## AlNi6Zr (space group P4/mmm, No. 123), at 4 GPa
PBEsol results
remark: without LO-TO splitting
top optical phonon: 349 cm⁻¹

## TiSnS2Se2 (space group P-3m1), on the lattice of TiPtS2Se2
HSE06+D3(BJ) results
remark: without LO-TO splitting
top optical phonon: 372 cm⁻¹

## ordered In0.25Ga0.25Al0.5P (space group P-42m, No. 111)
r2SCAN results
remark: without LO-TO splitting
top optical phonon: 426 cm⁻¹

## ordered Ge0.25Sn0.75 (space group I-42d, No. 122)
r2SCAN results
remark: without LO-TO splitting
top optical phonon: 226 cm⁻¹